- TaWSe4 [P-6m2], Sc at the Ta position (Sc(Ta)), 1-in-4 replacement: optB88-vdW density of states within about 0.4 eV of the Fermi energy 0.281 states/eV per atom